Calculated properties

## CaMg2Au4Zn [R-3m]
r2SCAN meta-GGA results
mean interband ε2 from 800 to 2500 nm: 45

## Ti(SeO3)2 [No. 146]
r²SCAN+rVV10 results
distance to the next valence band: 0.87 eV

## SbOF3 [Cmcm]
r²SCAN+rVV10 results
quadrupole coupling size (O): 10.8 MHz
highest NQR line (O): 3.23 MHz

## IrGe [No. 194]
r2SCAN meta-GGA results
computed band gap with spin-orbit coupling: 0.00 eV
experiment: IrGe (phase not stated): band gap 0 eV (a metal, no gap)

## YNbB4 [No. 191]
r2SCAN meta-GGA results
mean Bader charge (Y): 1.45 e
mean Bader charge (Nb): 1.50 e
mean Bader charge (B): -0.74 e

## Ba2InGaO5 [No. 74]
r2SCAN meta-GGA results
electron effective mass: 0.29 m_e

## Ni5As4 [No. 12]
r2SCAN meta-GGA results
mean Bader basin volume (Ni): 11.1 Å³
mean Bader basin volume (As): 18.6 Å³

## K2Ir(IO3)6 [No. 148]
HSE06 hybrid DFT results
computed least direct gap: 1.79 eV

## Rb2BaCd2Se4 [C2/m]
r²SCAN+rVV10 results
electrons per atom (filled shells, Se 4p): 5.3
band centre from the valence band top (filled shells, Se 4p): -1.52 eV

## Mg2IBr3 [No. 164]
r²SCAN + SOC results
valence spin splitting: 0.00 meV
valence spin splitting coefficient α: 0.00 eV Å
conduction spin splitting: 0.00 meV
conduction spin splitting coefficient α: 0.00 eV Å

## AgAu2Zn4 [R-3m]
r2SCAN meta-GGA results
bulk modulus: 108 GPa

## YScBr3 [No. 12]
r²SCAN+rVV10 shifted to the HSE06 gap results
refractive index at long wavelengths: 2.73
electronic permittivity: 7.45
refractive index at 589 nm: 1.90
birefringence at long wavelengths: 0.167
birefringence at 589 nm: 0.167
onset of direct absorption at 1 per μm: 1.25 eV